| Crystal | Method | Remark | Result |
|---|---|---|---|
| HCHO* → HCO* + H* on Ru(101̄1) | harmonic transition-state theory on rev-vdW-DF2 | this method missed its lab check on barriers | log10 of the forward rate constant in s⁻¹ (200 °C) 12.6; log10 of the forward rate constant in s⁻¹ (300 °C) 12.7; log10 of the forward rate constant in s⁻¹ (400 °C) 12.8; log10 of the backward rate constant in s⁻¹ (300 °C, per site at unit coverages) 7.5; log10 of the reaction probability per collision from the gas (300 °C) 0.0 |
| on Mo(110), the step Mo((CH₃)₃CN)(a) → Mo(a) + (CH₃)₃CN(a) | harmonic transition-state theory on r²SCAN+rVV10//rev-vdW-DF2 | the same calculation in rev-vdW-DF2 missed its lab check on barriers; a bond is so stretched that an adsorbate may be little more than its pieces; a ligand is bound by another atom than usual; the saddle has no imaginary mode on a rigid slab; the barrier may be far too high, as the path may not begin at the reactant's lowest pose | log10 of the forward rate constant in s⁻¹ (200 °C) 6.8; log10 of the forward rate constant in s⁻¹ (300 °C) 7.8; log10 of the forward rate constant in s⁻¹ (400 °C) 8.5 |